DFT (r2SCAN) run on Ca₃C₃Cl₂ (130) surface (space group Cmcm, No. 63), Cl termination above Ca finished: shift of the outer Cl atoms toward the vacuum, relative to the slab midplane = 0.27 Å
DFT (r2SCAN) run on NiAs-type CrTe (10-12) surface, Te termination above 2 Cr finished: shift of the outer Te atoms toward the vacuum, relative to the slab midplane = -0.06 Å
r2SCAN+rVV10 run on C₁₂H₁₀Dy₂O₁₆ (100) surface (space group P-1, No. 2), H termination above H, HO (out of DyCHO₃), O (out of HO), H (out of HO), O, DyCO₂ (out of DyCHO₃), H and 2 C finished: shift of the outer H atoms toward the vacuum, relative to the slab midplane = -0.14 Å
r2SCAN+U run on rutile MnF₂ (101) surface, F termination above Mn finished: shift of the outer F atoms toward the vacuum, relative to the slab midplane = -0.14 Å
DFT (r2SCAN) run on LaMg₂Al₉ intermetallic (space group R-3m, No. 166), (0001) slab, half a layer of Al termination above Mg finished: shift of the outer Al atoms toward the vacuum, relative to the slab midplane = -0.01 Å
r2SCAN+rVV10 run on InTeI (20-1) surface (space group P2₁/c, No. 14), I termination above Te and In finished: shift of the outer I atoms toward the vacuum, relative to the slab midplane = -0.09 Å
DFT (r2SCAN) run on YbAu (space group Pnma), (001) surface, ending in YbAu over YbAu finished: shift of the outer Au atoms toward the vacuum, relative to the slab midplane = -0.15 Å, shift of the outer Yb atoms toward the vacuum, relative to the slab midplane = -0.06 Å
DFT (r2SCAN) run on K3LiSi4 (space group Pnma), (101) surface, ending in 2 K over K finished: shift of the outer K atoms toward the vacuum, relative to the slab midplane = -0.52 Å